initially bare Ge(100), with buckled dimers (p(2×2)), then modified (added Br: 1.6 per nm²), recoil ejection of GeBr from the surface, kick along the outward normal to the group GeBr as a whole, which has 3 Ge-Ge bonds to the surface and whose Ge lies 2.18 Å below the highest atom, 1.28 nm² cell at 0 K
functional: r2SCAN molecular dynamics
remark: not checked against measurements
estimated outward kinetic energy of the ejected GeBr after a recoil of 6.775 eV: 0.02 eV